DFT results

r2SCAN+U predicts that Ba4CaCu2Cr4F28 [C2] has an effective hole mass parallel to b of 44 m0.